Meep, on r²SCAN predicts that Sr3Ni2O5 in Immm (gap: HSE06, wavelength: 450, period: 181, width: 54, height: 272) has a polarization extinction ratio (PER) of the wire grid at 450 nm of 7.9 dB and a 450 nm transmittance as a wire-grid polarizer of 70 %.